* monoclinic PuH2CP2O6 [C2/m]: r²SCAN elastic constant (C44) 34.0 GPa, elastic constant (C55) 35.2 GPa, elastic constant (C66) 23.6 GPa, elastic constant (C15) -11.8 GPa, elastic constant (C25) 0.2 GPa, elastic constant (C35) 3.5 GPa